Calculated properties

formula & functional & grain-boundary free volume [Å] & specific resistance [fΩ m²] \\
\hline
Σ = 5 (310) boundary in tungsten containing sulfur in interstitial void 1 & r2SCAN meta-GGA & 0.793 & 2.213 \\
Σ7(123) tungsten bicrystal interface with oxygen incorporated interstitially at site 1 & r2SCAN meta-GGA & 0.436 & 1.467 \\
Ru (10$\bar{1}$2) GB with S segregated to interstitial site 1 and O to interstitial site 3 & r2SCAN meta-GGA & 1.21 & 0.955 \\
O-doped Mo Σ17(530) grain boundary (interstitial positions 1 and 3 both occupied) & r2SCAN meta-GGA & 0.585 & 1.321 \\
Σ9(114) rhodium grain boundary with phosphorus in interstice 2 and with boron both in interstice 3 and substituted at the tight site & r2SCAN meta-GGA & 1.06 & 0.724 \\
Mo Σ5(310) GB + 2 O_i (sites 1, 3) + C_Mo (tight site) & r2SCAN meta-GGA & 1.84 & 1.968 \\
Ru (10$\bar{1}$2) grain boundary with O at interstitial site 1, substitutional C at the loose site and substitutional S at the tight site & r2SCAN meta-GGA & 1.65 & 1.081 \\
second configuration of the (10$\bar{1}$5) grain boundary in ruthenium & r2SCAN meta-GGA & 0.268 & 0.654 \\
(10$\bar{1}$2) grain boundary in ruthenium with carbon occupying interstitial position 2 & r2SCAN meta-GGA & 0.361 & 0.613 \\
Σ = 5 (310) boundary in cobalt containing phosphorus in interstitial void 1 & r2SCAN meta-GGA & 0.543 & 1.022 \\
Σ3(112) GB in Cu with S segregated to the large-volume substitutional site & r2SCAN meta-GGA & 1.16 & 0.919 \\
Σ = 13 (134) CSL boundary in molybdenum with the expanded lattice site left vacant in a 2-fold cell & r2SCAN meta-GGA & 0.297 & 0.874 \\
Σ17(410) grain boundary in Cu (structure 2) with O at interstitial site 1 & r2SCAN meta-GGA & 0.516 & 0.638 \\